First-principles data

According to HSEsol, the (100) surface of Sr2Fe2OSe2F2 (I4/mmm) (8.0 Å film) (remark: doubtful: the run may have ended in a false, metastable or unconverged electronic or spin state) has a density of states within about 0.2 eV of the Fermi energy of 0.108 states/eV per atom, a DOS spin polarization near E_F of 50.20 % and a largest on-site spin moment of 3.370 μ_B.

At the EV93 level, MgCd4S5(11-20) surface (R3m, rhombohedral) (film 4.1 angstroms in thickness) shows an ionisation energy of 5.76 eV.

According to HSE06, Ti4FeNi(110) surface (P4/mmm, tetragonal) (film 8.4 angstroms in thickness) has a work function φ of 4.04 eV.

At the PBEsol level, tellurium incorporated on the antimony sublattice (next to 4 In) in In4AlAs3Sb2 (R3m, rhombohedral) (substitution level 1/8) shows an energy of substitution of -0.14 eV.